Simulation summary

According to HSE, C₇H₃Br₂NO in P1̄ has a calculated least direct gap of 4.34 eV and a calculated band gap with spin-orbit coupling of 4.28 eV.
At the HSE level, K2Si2O5 in Cc shows a calculated least direct gap of 6.17 eV and a calculated band gap with spin-orbit coupling of 6.17 eV.